| crystal | symmetry | method | Fermi-level density of states [per eV per atom] |
|---|---|---|---|
| NbSi | P2_13 | DFT-r2SCAN | 0.41 |
| MgPd | P4/mmm | DFT-r2SCAN | 0.34 |
| LaPt4Sn2 | I4/mcm | DFT-r2SCAN | 0.33 |
| Zr5Pd9P7 | Amm2 | DFT-r2SCAN | 0.28 |
| MoRhPt4 | C2/m | DFT-r2SCAN | 1.20 |
| Yb2ZnOsO6 | C2/m | DFT-r2SCAN | 0.97 |
| CoNi8Cu2 | C2/m | DFT-r2SCAN | 0.88 |
| PtAu2Zn8 | C2/m | DFT-r2SCAN | 0.25 |
| Mg4Au5Sb | P4/mmm | DFT-r2SCAN | 0.27 |
| La3Ag8Al3 | C2/m | DFT-r2SCAN | 0.59 |
| Pd4AuSn | C2/m | DFT-r2SCAN | 0.42 |
| LaNi3Cu | Imma | DFT-r2SCAN | 0.58 |